Computed values

[r2SCAN+rVV10//rev-vdW-DF2] Co(acac)2 adsorbed on Si-terminated CoSi2(111), acac: acetylacetonate (remark: the same calculation in rev-vdW-DF2 missed its lab check on binding energies; may be bound too weakly, as this method favours another spin): adsorption Gibbs free energy ΔG_ads(T, p) at T = 200 °C and p = 10 Pa, harmonic approximation = -0.52 eV, adsorption Gibbs free energy ΔG_ads(T, p) at T = 300 °C and p = 10 Pa, harmonic approximation = -0.17 eV, adsorption Gibbs free energy ΔG_ads(T, p) at T = 400 °C and p = 10 Pa, harmonic approximation = 0.17 eV
[optB88-vdW//rev-vdW-DF2] Ni(iPr-dad)2 adsorbed on Ni/Si-terminated NiSi(111), iPr-dad: 1,4-diisopropyl-1,4-diazabutadiene (remark: the same calculation in rev-vdW-DF2 missed its lab check on binding energies): adsorption Gibbs free energy ΔG_ads(T, p) at T = 200 °C and p = 10 Pa, harmonic approximation = -0.40 eV, adsorption Gibbs free energy ΔG_ads(T, p) at T = 300 °C and p = 10 Pa, harmonic approximation = -0.07 eV, adsorption Gibbs free energy ΔG_ads(T, p) at T = 400 °C and p = 10 Pa, harmonic approximation = 0.26 eV
[r2SCAN+rVV10//rev-vdW-DF2] Al(CH3CH(CH3)O)(C2H5)2 adsorbed on Al-terminated γ-TiAl(110) (remark: the same calculation in rev-vdW-DF2 missed its lab check on binding energies; some starts fell apart, so it may be short-lived; the slab's lower magnetic state isn't used): adsorption Gibbs free energy ΔG_ads(T, p) at T = 200 °C and p = 10 Pa, harmonic approximation = -0.72 eV, adsorption Gibbs free energy ΔG_ads(T, p) at T = 300 °C and p = 10 Pa, harmonic approximation = -0.40 eV, adsorption Gibbs free energy ΔG_ads(T, p) at T = 400 °C and p = 10 Pa, harmonic approximation = -0.08 eV
[rev-vdW-DF2] SiCl3OH(ads) on Si-terminated WSi2(112), tetragonal phase (remark: this method missed its lab check on binding energies): adsorption Gibbs free energy ΔG_ads(T, p) at T = 200 °C and p = 10 Pa, harmonic approximation = 0.74 eV, adsorption Gibbs free energy ΔG_ads(T, p) at T = 300 °C and p = 10 Pa, harmonic approximation = 1.00 eV, adsorption Gibbs free energy ΔG_ads(T, p) at T = 400 °C and p = 10 Pa, harmonic approximation = 1.25 eV
[r2SCAN+rVV10//rev-vdW-DF2] CH3C(O)CHCCH2 adsorbed on Al3Sc(111) exposing both Al and Sc atoms (remark: the same calculation in rev-vdW-DF2 missed its lab check on binding energies): adsorption Gibbs free energy ΔG_ads(T, p) at T = 200 °C and p = 10 Pa, harmonic approximation = -1.98 eV, adsorption Gibbs free energy ΔG_ads(T, p) at T = 300 °C and p = 10 Pa, harmonic approximation = -1.67 eV, adsorption Gibbs free energy ΔG_ads(T, p) at T = 400 °C and p = 10 Pa, harmonic approximation = -1.36 eV
[rev-vdW-DF2] AlH2F adsorbed on Ru(0001) (remark: this method missed its lab check on binding energies): adsorption Gibbs free energy ΔG_ads(T, p) at T = 200 °C and p = 10 Pa, harmonic approximation = -2.26 eV, adsorption Gibbs free energy ΔG_ads(T, p) at T = 300 °C and p = 10 Pa, harmonic approximation = -2.01 eV, adsorption Gibbs free energy ΔG_ads(T, p) at T = 400 °C and p = 10 Pa, harmonic approximation = -1.77 eV
[rev-vdW-DF2] MoCl5 on Si-terminated hexagonal MoSi2(10-11) (remark: this method missed its lab check on binding energies; the surface itself rearranges): adsorption Gibbs free energy ΔG_ads(T, p) at T = 200 °C and p = 10 Pa, harmonic approximation = -1.54 eV, adsorption Gibbs free energy ΔG_ads(T, p) at T = 300 °C and p = 10 Pa, harmonic approximation = -1.24 eV, adsorption Gibbs free energy ΔG_ads(T, p) at T = 400 °C and p = 10 Pa, harmonic approximation = -0.94 eV
[optB88-vdW//rev-vdW-DF2] MoBr3* on Mo(321) (remark: the same calculation in rev-vdW-DF2 missed its lab check on binding energies; some starts fell apart, so it may be short-lived): adsorption Gibbs free energy ΔG_ads(T, p) at T = 200 °C and p = 10 Pa, harmonic approximation = -4.47 eV, adsorption Gibbs free energy ΔG_ads(T, p) at T = 300 °C and p = 10 Pa, harmonic approximation = -4.18 eV, adsorption Gibbs free energy ΔG_ads(T, p) at T = 400 °C and p = 10 Pa, harmonic approximation = -3.90 eV
[rev-vdW-DF2] NiI2 adsorbed on NiAl(110) exposing both Al and Ni atoms (remark: this method missed its lab check on binding energies): adsorption Gibbs free energy ΔG_ads(T, p) at T = 200 °C and p = 10 Pa, harmonic approximation = -2.22 eV, adsorption Gibbs free energy ΔG_ads(T, p) at T = 300 °C and p = 10 Pa, harmonic approximation = -1.94 eV, adsorption Gibbs free energy ΔG_ads(T, p) at T = 400 °C and p = 10 Pa, harmonic approximation = -1.67 eV
[optB88-vdW//rev-vdW-DF2] Al(acetylacetonate)Cl2/CoAl(110) (Al/Co-terminated), acac: acetylacetonate (remark: the same calculation in rev-vdW-DF2 missed its lab check on binding energies): adsorption Gibbs free energy ΔG_ads(T, p) at T = 200 °C and p = 10 Pa, harmonic approximation = -0.46 eV, adsorption Gibbs free energy ΔG_ads(T, p) at T = 300 °C and p = 10 Pa, harmonic approximation = -0.14 eV, adsorption Gibbs free energy ΔG_ads(T, p) at T = 400 °C and p = 10 Pa, harmonic approximation = 0.18 eV
[rev-vdW-DF2] atomic F adsorbed on Si-terminated Mo5Si3(110) (remark: this method missed its lab check on binding energies): adsorption Gibbs free energy ΔG_ads(T, p) at T = 200 °C and p = 10 Pa, harmonic approximation = -4.03 eV, adsorption Gibbs free energy ΔG_ads(T, p) at T = 300 °C and p = 10 Pa, harmonic approximation = -3.82 eV, adsorption Gibbs free energy ΔG_ads(T, p) at T = 400 °C and p = 10 Pa, harmonic approximation = -3.61 eV
[optB88-vdW//rev-vdW-DF2] adsorbed TaBr4 species on the N-terminated (10-11) facet of ε-phase TaN (remark: the same calculation in rev-vdW-DF2 missed its lab check on binding energies; some starts fell apart, so it may be short-lived): adsorption Gibbs free energy ΔG_ads(T, p) at T = 200 °C and p = 10 Pa, harmonic approximation = -3.96 eV, adsorption Gibbs free energy ΔG_ads(T, p) at T = 300 °C and p = 10 Pa, harmonic approximation = -3.66 eV, adsorption Gibbs free energy ΔG_ads(T, p) at T = 400 °C and p = 10 Pa, harmonic approximation = -3.36 eV